First-principles data

| Formula | System | Functional | Remark | Hf 4f7/2 BE (vs. E_vac of the adsorbate-free surface, one-point calibration to experiment) [eV] |
|---|---|---|---|---|
| hydroxylated (1̄11) surface of monoclinic HfO₂ with 2.3 terminal and 2.3 bridging OH groups per nm² | surface Hf atom (bonded to 6 O, and to N of the adsorbate; 1.7 Å below the adsorbate-free surface's top heavy atom; one of 2 alike) beside the adsorbed product of the step O-H* + Hf(NEt2)4 → O-Hf(NEt2)3* + HNEt2, 0.76 nm⁻² coverage | r2SCAN ΔSCF on r2SCAN+rVV10 geometries | its lab check passed, but had no case like this; its calibration, in a metal, may not carry over; the product may have lower forms; less sure for a transition metal in a compound | 21.35 |